DFT results

vacancy-ordered double perovskite PdCs<sub>2</sub>I<sub>6</sub>; optB88-vdW (remark: doubtful: the gap is so narrow that the bands may be crossed or inverted); calculated direct gap E<sub>g</sub>,dir: 0.065 eV
AgK<sub>3</sub>Rb<sub>2</sub>O<sub>2</sub>Te (Pmm2), biaxially strained by +1% in the (100) plane; PBEsol+D3(BJ); calculated direct gap E<sub>g</sub>,dir: 1.448 eV
ZnMgSSe (P-4m2), biaxially strained by +2% in the (001) plane; mTASK; calculated direct gap E<sub>g</sub>,dir: 4.061 eV
CsBiS2 (R3m); DD-r2SCANH; calculated direct gap E<sub>g</sub>,dir: 2.522 eV [measured: CsBiS2 (β, CsSbS2 type, P21/c): band gap = 1.43 eV]
Cs5AgCl4 (I4/mmm); evGW0@r2SCAN; calculated direct gap E<sub>g</sub>,dir: 3.617 eV
AlGa<sub>5</sub>N<sub>6</sub> (Cmmm), biaxially strained by -1% in the (001) plane; r2SCAN+D4; calculated direct gap E<sub>g</sub>,dir: 2.130 eV
Hg<sub>2</sub>SnTl<sub>2</sub>Te<sub>4</sub> (C2/m); r²SCAN; calculated direct gap E<sub>g</sub>,dir: 0.740 eV
Sr<sub>3</sub>N<sub>2</sub> (strontium nitride) (C2/m); r2SCAN+D4; calculated direct gap E<sub>g</sub>,dir: 1.295 eV
Li<sub>2</sub>NaPBr<sub>6</sub> (R-3); HSE; calculated direct gap E<sub>g</sub>,dir: 3.690 eV; directionally averaged hole effective mass (harmonic mean): 2.964 m0
WMoAgCs<sub>3</sub>O<sub>8</sub> (P3m1); r²SCAN; calculated direct gap E<sub>g</sub>,dir: 4.115 eV
InBr<sub>2</sub>Cl (P1); HLE17; calculated direct gap E<sub>g</sub>,dir: 3.351 eV
RbCaBr3 (Pm-3m); HSE; calculated direct gap E<sub>g</sub>,dir: 5.537 eV
CdZn2S3 (I-4m2), +1.5% biaxial strain in the (001) plane; DFT-LDA; calculated direct gap E<sub>g</sub>,dir: 1.482 eV
Ti4Pt4SnSi3 (I-42m); r2SCAN50; calculated direct gap E<sub>g</sub>,dir: 3.521 eV
VNa<sub>2</sub>KO<sub>4</sub> (I-42m); LDA+U; calculated direct gap E<sub>g</sub>,dir: 3.993 eV
Al<sub>2</sub>In<sub>2</sub>Sc<sub>3</sub>N<sub>7</sub> (R-3m), biaxially strained by -2% in the (0001) plane; vdW-DF-cx; calculated direct gap E<sub>g</sub>,dir: 1.013 eV